## Pt at the Si site with added H near the interface of a HfO2/SiO2 bilayer on Si0.75Ge0.25(001) strained to match Si, 3.1 Å into the Si0.75Ge0.25 from interface 1, its upper (001) face against SiO2
r²SCAN results
remark: one site in one model; shallow levels aren't counted
equilibrium charge state with EF = E_VBM of Si0.75Ge0.25: 0.00 e
most stable defect charge when the Fermi energy is at the bottom of the Si0.75Ge0.25 conduction band: -1 e

## a Si vacancy near the interface of SiO2 on Si0.75Ge0.25(110) strained to Si, 0.8 Å into the Si0.75Ge0.25 from interface 1, at a site bonded to 1 O + 3 Si
TASK results
remark: one site in one model; shallow levels aren't counted; includes a wider rearrangement of the stack; a charge may be bound only by the small cell
equilibrium charge state with EF = E_VBM of Si0.75Ge0.25: 0.00 e
most stable defect charge when the Fermi energy is at the bottom of the Si0.75Ge0.25 conduction band: -1 e